| Formula | System | Theory | Remark | Result |
|---|---|---|---|---|
| interstitial H in amorphous In-Ga-O with an In/Ga atomic ratio of 1/5 | 180-atom sample no. 5 | HISS | a learned potential made the glass; not checked against measurements | depth of the (+1/-1) level below the conduction band edge with each charge state at its most stable site and only the hydride counted at -1 -0.09 eV; CTL (+1/-1) depth from the CBM, most stable site at each charge -0.09 eV |
| a-InGaZnO (In:Ga:Zn = 2:1:3) with one O atom replaced by F | at an O site originally bonded to Zn at 1.89 Å, In at 2.05 Å, In at 2.12 Å | HSE06 (relaxed in HSE06) | a learned potential made the glass; not checked against measurements; one site in one model; includes a lasting rearrangement of the glass | E$_{CBM}$ - E(+/-) -0.98 eV |